Calculated properties

CNH* -> CN* + H* on δ-Ni2Si(100) with Ni termination, in the b < a < c setting was studied in harmonic transition-state theory on RPBE//rev-vdW-DF2, where its log10 of the forward rate constant in s⁻¹ at 200 °C equals 5.3, its log10 of the forward rate constant in s⁻¹ at 300 °C equals 6.7, its log10 of the forward rate constant in s⁻¹ at 400 °C equals 7.7 and its log10 of the reverse rate constant in s⁻¹ at 300 °C, per site at unit coverages equals 4.2.

Within rev-vdW-DF2//r²SCAN+rVV10, MoO2Cl2 adsorbed on a full inhibitor layer of aniline (bound by aniline + OH* → C6H6N* + H2O; 2.3 per nm²), less one molecule per cell, on hydroxylated monoclinic ZrO2(-111), with 4.5 bridging OH per nm² (1.33 nm² cell) (remark: not checked against measurements; includes a rearrangement of the surface) is found to have an adsorption energy of the intact molecule, negative when bound of -1.82 eV.

A Zn atom (bonded to 4 O; 3.26 Å from the defect) at interstitial H (charge +1; as a hydroxyl; nearest metals Ga at 2.3 Å, Zn at 2.4 Å, Ga at 2.8 Å, In at 3.1 Å and Zn at 3.2 Å) in amorphous InGaZnO_x (In/Ga/Zn molar ratio 4/2/3) was studied in r2SCAN meta-GGA (remark: such values missed their lab check; a learned potential made the glass), where its C_Q (e²qQ/h) of ⁶⁷Zn equals 50.8 MHz and its quadrupolar asymmetry parameter η_Q equals 0.29.

Within HSE06 on r²SCAN geometries, an O atom (bonded to 3 In and 1 Zn; 3.63 Å from the defect) at an O vacancy (charge +2; the missing O was bonded to 1 Ga and 3 Zn; nearest metals Zn at 2.1 Å, Zn at 2.6 Å, Zn at 2.7 Å, Ga at 2.9 Å and In at 3.5 Å) in InGaZnO4 with an amorphous structure (remark: such values missed their lab check; a learned potential made the glass) is found to have a ¹⁷O quadrupolar coupling constant C_Q of -3.45 MHz.

A substitutional chromium impurity at the hafnium site in monoclinic hafnium oxide (charge 0, spin 1, about C1 symmetry, nucleus: O with 1 Cr at 1.89 Å and 2 Hf at 2.06 Å, 1.89 Å from the atom with the most spin) was studied in HSE06 hybrid DFT, where its isotropic ¹⁷O hyperfine constant A_iso equals 1.30 MHz, its b(¹⁷O) in A∥ = a + 2b equals 4.03 MHz, its nuclear quadrupole coupling constant of ¹⁷O equals -3.54 MHz, its electric field gradient asymmetry parameter equals 0.56, its Voronoi spin population of the atom equals 0.016 electrons and its integrated p spin density inside the atomic PAW sphere equals 0.001 electrons.

an m-Hf0.5Zr0.5O2 (110) slab in vacuum (P21/c, 8 cation layers) (alternate-plane Hf/Zr ordering, with in-plane lattice relaxation, areas of the bulk-truncated slab, bare surfaces) was studied in r²SCAN+rVV10 (remark: not checked against measurements), where its effective coordination number (ECoN) of cation layer 1, counted from the surface (average of the two surfaces) equals 5.35, its effective coordination number (ECoN) of cation layer 2, counted from the surface (average of the two surfaces) equals 6.4, its effective coordination number (ECoN) of cation layer 3, counted from the surface (average of the two surfaces) equals 6.6 and its effective coordination number (ECoN) of cation layer 4, counted from the surface (average of the two surfaces) equals 6.7.

Within DD-PBE0 on HSE06 geometries, the divacancy (V_Si–V_Si) in diamond cubic silicon (charge -1, spin 1/2, about Cs symmetry, nucleus: Si with 4 Si at 2.36 Å, 9.69 Å from the atom with the most spin) (remark: the ground state is unsure; may not be the lowest state of this charge; may be spin-contaminated; not the lowest state that a search found) is found to have a Voronoi spin population of the atom of -0.025 electrons.

an unsupported (10-10) slab of corundum-type α-Ga2O3 (space group R-3c) containing 7 cation layers (indexing cell: 5.0 × 5.0 × 13.4 Å, adsorbates: none) was studied in r²SCAN+rVV10 (remark: not checked against measurements), where its mean surface M–(μ_2-O) bond distance equals 1.82 Å, its average Bader charge of 2-fold coordinated surface O equals -1.22 e, its mean surface M–(μ_3-O) bond distance equals 1.95 Å, its average Bader charge of 3-fold coordinated surface O equals -1.24 e, its mean surface M–(μ_4-O) bond distance equals 2.02 Å and its average Bader charge of 4-fold coordinated surface O equals -1.31 e.

Within RPBE-D3//r²SCAN+rVV10, AlMe2Cl on the (110) face of bare GaSb (intact molecule, surface coverage 0.63 nm^-2) (remark: the same calculation in r2SCAN+rVV10 missed its lab check) is found to have an E_ads (vs. ½ [AlMe2Cl]2) of -0.56 eV.

Within harmonic transition-state theory on r²SCAN+rVV10//rev-vdW-DF2, the dissociation of adsorbed NH3 into adsorbed NH2 and H on O-precovered Mo(110) (10.7 O atoms per nm²) (1.12 nm² of surface per periodic cell) (remark: the same calculation in rev-vdW-DF2 missed its lab check on clean surfaces' barriers; the layer has a lower arrangement that the search missed; the barrier may be too high, as the path starts above the reactants' lowest state) is found to have a log10 of the forward rate constant in s⁻¹ at 200 °C of 1.2, a log10 of the forward rate constant in s⁻¹ at 300 °C of 3.2 and a log10 of the forward rate constant in s⁻¹ at 400 °C of 4.5.

Within PBEsol ΔSCF on r²SCAN+rVV10 geometries, a surface Co atom (bonded to 9 Co, and to Mo of the adsorbate; 0.2 Å below the adsorbate-free surface's top heavy atom) beside the adsorbed product of the step MoOCl4 → MoOCl3* + Cl* on bare Co(0001) surface (adsorption density 1.19 nm⁻²) (remark: its lab check passed, but had no case like this; its calibration, in a metal, may not carry over; the product may have lower forms; about the mean of a spin-split line) is found to have a binding energy of the Co 2p3/2 photoemission line (zero at the Fermi level, calibrated using one measured line) of 778.49 eV.

The reaction N-H* + AlCl3 → N-AlCl2* + HCl (first ligand exchange) on NH2-terminated α-cristobalite SiO2(101) surface (4.9 groups per nm²) (cell cross-section 1.63 nm² parallel to the surface) was studied in transition-state theory on ωB97M-V//r²SCAN+rVV10 with a CCSD(T) cluster correction (remark: r2SCAN+rVV10 missed its lab check on barriers; a higher saddle may lie on the way; the products lie above the transition state; the surface is metastable, as it has a lower form), where its log10[k(100 °C)/s⁻¹], starting from the adsorbed state equals -4.0, its log10[k(200 °C)/s⁻¹], starting from the adsorbed state equals -0.7, its log10[k(300 °C)/s⁻¹], starting from the adsorbed state equals 1.5 and its log10[k(400 °C)/s⁻¹], starting from the adsorbed state equals 3.0.